Calculated properties

monoclinic HfO2 (P21/c), interstitial Ir, charge +2, spin 1/2, about Ci symmetry, nucleus: Hf with 7 O at 2.02 to 2.29 Å, 4.73 Å from the atom with the most spin, mean of 2 alike by HSE06 (remark: hardly checked against measurements for such a metal; the isotropic part lacks core polarization) -> smallest-magnitude principal value of the ¹⁷⁷Hf hyperfine tensor 7.14 MHz, principal component of A(¹⁷⁷Hf) with the second-largest magnitude 7.33 MHz, hafnium-177 hyperfine interaction tensor eigenvalue farthest from zero 11.4 MHz